rev-vdW-DF2 run on subsurface interstitial P under the Rh(111) surface, 1.8 P atoms/nm², most stable site 2.15 to 4.3 Å deep finished: vibrational frequency of P in the fixed host (lowest of three modes) = 449 cm⁻¹, vibrational frequency of P in the fixed host (middle of three modes) = 451 cm⁻¹, vibrational frequency of P in the fixed host (highest of three modes) = 491 cm⁻¹
rev-vdW-DF2 run on the transition state for diffusion of P into the Si-terminated IrSi(011) surface, axes b < a < c, 1.3 P atoms/nm², between its most stable site on the surface and that up to 2.15 Å deep (remark: the saddle leads to a state with a displaced host atom) finished: vibrational frequency of P in the fixed host (lower of two modes across the path) = 305 cm⁻¹, vibrational frequency of P in the fixed host (higher of two modes across the path) = 498 cm⁻¹